Calculated properties

Compound, Symmetry, Functional, net magnetization [μB per atom]
orthorhombic Co2F7, #20, r²SCAN+U, 0.0